formula & space group & method & bulk modulus [GPa] \\
\hline
ordered In$_{0.5}$Ga$_{0.5}$Se & P-3m1 & PET-OMat-S+D3(BJ) (machine-learned potential) & 30 \\